First-principles data

1. BaRuO3 (P63mc): GGA-PBEsol ΔH$_{f}$ -1.92 eV atom⁻¹
2. PtCu$_{4}$Ni$_{2}$ (P-1): N12 (remark: doubtful: it includes the strain energy of another functional's geometry) ΔH$_{f}$ -0.07 eV atom⁻¹